When Zn5Au4Y2 in Fmmm is calculated with DFT-r2SCAN, the V_zz(Y) is 11.8 ×10²¹ V/m² and the EFG asymmetry parameter η at the Y site is 0.08.
When Hg3GeTe2F6 in C2/m is calculated with r2SCAN+rVV10, the V_zz(Ge) is 1.06 ×10²¹ V/m², the EFG asymmetry parameter η at the Ge site is 0.31, the absolute value of the nuclear quadrupole coupling constant of germanium is 5.02 MHz, the highest-frequency Ge NQR line is 0.831 MHz, the V_zz(Te) is -15.5 ×10²¹ V/m² and the EFG asymmetry parameter η at the Te site is 0.92.